Computed values

Calculations on a bilayer of SnSSe (S-Sn-Se from the bottom) on SnSe2 in AbC BaC stacking (sites lettered from the bottom, anions in capitals, strained to a common lattice) with rev-vdW-DF2 (remark: not checked against measurements; sensitive to the choice of valence shells) yield a total energy minus that of the AbC AcB-stacked structure of -6.32 meV per unit cell and a vertical distance between the nearest atomic planes of adjacent layers of 2.845 angstrom.

Calculations on an antiparallel bilayer of CdI2-type ZnCl2 with its upper layer shifted 5/12 of the cell's long diagonal from AbC CbA stacking (sites lettered from the bottom, anions in capitals, AbC AcB is at 1/3) with r²SCAN+rVV10 (remark: not checked against measurements) yield a total energy minus that of the AbC AcB-stacked structure of 5.61 meV per unit cell, a vertical distance between the nearest atomic planes of adjacent layers of 3.155 angstrom and a potential step (top vacuum minus bottom vacuum) of -1.8 mV.